First-principles data

When Si substituting for As (site 1 of 2) in tetragonal SrLaAs2O8 (I-4) (1 out of 4) is calculated with hybrid DFT (HSE06) (remark: doubtful: it includes the strain energy of another functional's geometry), the substitution energy is -1.55 eV.

When trigonal SiBi4Te7 (P-3m1) is calculated with r2SCAN+rVV10, the lattice constant a is 4.333 Å and the lattice constant c is 24.45 Å.

We ran SCAN+rVV10 on monoclinic ordered BiInTe1.5S1.5 (Pm) and found that its formation energy is -0.34 eV/atom.

When a (100) slab of YTe2 (yttrium telluride) (around 11 Å in thickness) is calculated with HSEsol, the calculated band gap is 0.00 eV.

When Ni substituting for Ta in TaSi2 (P3212) (1 in 9) is calculated with r2SCAN+rVV10, the substitution energy is 2.55 eV.

When a (101)-oriented surface of scheelite strontium tungsten oxide (I41/a) (4.9 Å slab) is calculated with MACE-MPA-0 (machine-learned potential), the surface energy is 0.51 J/m2.

When a (11-20)-oriented surface of hexagonal lanthanum scandium oxide (P-6m2) (17.8 Å slab) is calculated with DFT-LDA, the electron affinity is 4.51 eV.

When a neutral Se vacancy (site 3 of 3) in orthorhombic ordered MoS0.5Se1.5 (Pmm2) (supercell size: 48 atoms) is calculated with hybrid DFT (HSE06), the calculated widest gap near the Fermi level is 1.193 eV and the calculated gap between filled and empty levels is 1.193 eV.

When As substituting for C (site 3 of 3) in AgC4N3 (Ima2) (1 in 32) is calculated with DFT-LDA, the calculated widest gap near the Fermi level is 1.526 eV and the calculated gap between filled and empty levels is 0.251 eV.

When a (001)-oriented surface of monoclinic sodium hexafluoroscandate (P21/c) (16.2 Å slab) is calculated with hybrid DFT (HSE06), the electron affinity is 0.84 eV.

We ran DFT (PBEsol) on orthorhombic HfVGe (hafnium vanadium germanide) (Fmmm) (remark: doubtful: it relaxed to a cell whose proportions differ from the given one's by over 8%) and found that its volume is 16.1 Å³/atom.

We ran hybrid DFT (HSE06) on hexagonal KHfBr3 (potassium hafnium bromide) (P63/mmc) and found that its calculated band gap is 0.00 eV.

We ran PET-OMat-S (machine-learned potential) on monoclinic Mn-Co-Ni compound MnCo4Ni8 (C2/m) and found that its formation energy is -0.01 eV/atom.

We ran DFT (r2SCAN) on the (110) surface of Rb2KCoH6 (Fm-3m) (11.7 Å film) and found that its ionization energy is 2.84 eV.

We ran DFT (PBEsol) on cubic Ir-Co-Cu-Al compound IrCoCuAl (F-43m) and found that its bulk modulus is 215 GPa.

When Ni substituting for Cu in Sc4Rh2AuCu (R-3m) (1 in 4) is calculated with DFT (r2SCAN), the density of states within about 0.4 eV of the Fermi level is 0.576 states/eV per atom.

When a (10-10)-oriented surface of hexagonal Sr6RhSb2 (strontium rhodium antimonide) (P-62m) (22.5 Å slab) is calculated with DFT (PBEsol), the density of states within about 0.2 eV of the Fermi level is 0.654 states/eV per atom.

We ran HISS on a (001)-oriented surface of triclinic Cr-Au-Ag compound CrAu8Ag2 (P-1) (7.6 Å slab) (remark: not the ground state) and found that its net magnetic moment is 0.41 μB/atom.

When neutral In on the Al site (next to 3 P and 1 Sb) in rhombohedral ordered In0.5Al0.5P0.5Sb0.5 (R3m) (supercell size: 32 atoms) is calculated with DFT (r2SCAN), the mean outward shift of the defect site's first shell of neighbours is 0.124 Å and the largest shift of a host atom is 0.176 Å.

When Pb substituting for Sb in half-Heusler ZrRuSb (25% Pb substitution) is calculated with WC, the density of states within about 0.4 eV of the Fermi level is 1.138 states/eV per atom.

When a (001)-oriented surface of theta-CuGa2 (11.5 Å slab) is calculated with r2SCAN+D3(BJ) (remark: doubtful), the work function is 4.79 eV.

When a (110)-oriented surface of cadmium silicon diphosphide chalcopyrite (10.0 Å slab) is calculated with DFT (r2SCAN), the electron affinity is 4.39 eV.

We ran AM05 on triclinic SrCl4 (strontium chloride) (P-1) and found that its calculated widest gap near the Fermi level is 2.800 eV and its calculated gap between filled and empty levels is 2.800 eV.

We ran PBEsol+DMFT on orthorhombic TiAlO3 (titanium aluminum oxide) (Pnma) and found that its calculated band gap is 0.87 eV.

We ran HISS+SOC on the (100) surface of Ag2SnS2Se (Cmc21) (12.2 Å film) and found that its ionization energy is 6.30 eV.

When As2Te3 (amorphous) is measured, the optical gap is 0.83 eV (298 K, from (αħω)^1/2 extrapolation). We ran r2SCAN+D3(BJ) on β-arsenic(III) telluride and found that its calculated widest gap near the Fermi level is 0.281 eV and its calculated gap between filled and empty levels is 0.281 eV.

We ran DFT (PBEsol) on tetragonal FePdP (iron palladium phosphide) (P4/nmm) and found that its lowest optical phonon at the zone centre (negative if imaginary) is 75.41 cm⁻¹.

When SrCa5Se6 (C2/m) is calculated with hybrid DFT (HSE06), the calculated widest gap near the Fermi level is 3.013 eV and the calculated gap between filled and empty levels is 3.013 eV.

We ran hybrid DFT (HSE06) on In substituting for Hg in rhombohedral ordered Rb0.5Na0.5HgBr3 (R-3) (1 out of 8) and found that its calculated widest gap near the Fermi level is 3.160 eV and its calculated gap between filled and empty levels is 0.000 eV.

When a (001)-oriented surface of tetragonal Ta-Mo compound TaMo3 (P4/nmm) (12.7 Å slab) is calculated with hybrid DFT (HSE06), the density of states within about 0.2 eV of the Fermi level is 1.032 states/eV per atom.

We ran r2SCAN+SOC on La substituting for Y in hexagonal Mg3Y3CuSi2 (magnesium yttrium copper silicide) (P-62m) (1 out of 9) (remark: doubtful: it includes the strain energy of another functional's geometry) and found that its substitution energy is 0.33 eV.

When neutral Al on the Co site in tetragonal Co-Al compound CoAl2 (P4/mmm) (Al-rich limit, 24-atom supercell) is calculated with r2SCAN+rVV10, the formation energy is 1.36 eV.